- BaCO3 (C2/c): r2SCAN shifted to the HSE06 gap onset of direct absorption at 1 per μm 7.12 eV, calculated onset above band gap 0.78 eV, onset of direct absorption at 10 per μm 7.86 eV, direct absorption at 589 nm 0.00 per μm, efficiency of an ideal solar cell 0.5 μm thick by direct absorption 0.0 %
- MoMn2GeN (P4/mmm): r²SCAN absorption of a small sphere in water (400 to 700 nm) 15 μm²/μm³, absorption of a small sphere in water (700 to 1350 nm) 5.1 μm²/μm³
- MnF5 (P21): r2SCAN+U+rVV10 calculated least direct gap 0.46 eV
- Bi2 In1 Ti8 (C2/m): r²SCAN electrons per atom (filled shells, Bi 6s) 1.6, band centre from the Fermi level (filled shells, Bi 6s) -11.99 eV, electrons per atom (filled shells, Bi 6p) 3.7, band centre from the Fermi level (filled shells, Bi 6p) -3.80 eV
- ordered RhGa₀.₅Al₀.₅ (Pmma): r²SCAN nearest neighbours (Rh–Al) 2.57 Å, nearest neighbours (Rh–Ga) 2.59 Å
- ordered Mg₀.₂Cd₀.₈Te (R3m): r2SCAN+rVV10 bulk over shear modulus 3.08, longitudinal sound speed 3.33 km/s, transverse sound speed 1.58 km/s, mean sound speed 1.78 km/s, Debye temperature 163 K, minimum lattice thermal conductivity 0.34 W/(m K)
- Cd1 F9 Fe2 Rb3 (C2): r2SCAN+U nearest neighbours (Fe–F) 2.01 Å, nearest neighbours (Cd–F) 2.20 Å, nearest neighbours (Rb–F) 2.96 Å
- Ga2 Ni5 Pt2 (C2/m): r²SCAN nearest neighbours (Ni–Ga) 2.45 Å, nearest neighbours (Ni–Pt) 2.55 Å